Computed values

Crystal & Space group & Case & Theory & Result \\
\hline
SrPbF6 & R-3 & - & DFT (PBEsol) & elastic stiffness constant C$_{33}$ 19.30 GPa; elastic stiffness constant C$_{44}$ 11.49 GPa; VRH Poisson's ratio -0.025; polycrystalline longitudinal elastic wave velocity v$_{l}$ 1.965 km/s; polycrystalline shear wave velocity 1.407 km/s; Debye temperature from elastic wave velocities 163.1 K \\
NaBeSb & #194 & - & MACE-MPA-0 (machine-learned potential) & heat of formation -0.18 eV atom⁻¹ \\
Mg$_{2}$Sc$_{2}$Ag$_{3}$Zn & #115 & - & r2SCAN+SOC & mean atomic volume 18.5 A^3/atom \\
LiCaZn$_{4}$Ga$_{2}$Al$_{2}$ & #21 & - & optPBE-vdW & near-Fermi-level density of states (DOS, window half-width ≈ 0.4 eV) 0.375 states/eV per atom \\
C$_{2}$F$_{6}$O$_{3}$ & #2 & pressure: 3 GPa & r2SCAN+D3(BJ) & theoretical band gap 5.51 eV \\
Zr2HfNbSe8 & C2/m & - & MS-B86bl & near-Fermi-level density of states (DOS, window half-width ≈ 0.4 eV) 0.335 states/eV per atom \\
NbVB$_{4}$ & #51 & superlattice, 2/2 stacking & r2SCAN meta-GGA & EPC constant λ 0.630; electronic mean free path ℓ at 300 K 5.265 nm \\
BaMg$_{2}$O$_{3}$ & #71 & (010) in-plane biaxial strain of -1.5% & r2SCAN meta-GGA & mean atomic volume 12.9 A^3/atom \\